Compound	Space group	Functional	N(E) within ~0.4 eV of EF [states/eV per atom]
tantalum molybdenum nitride (TaMoN2)	P-6, #174	revPBE	0.512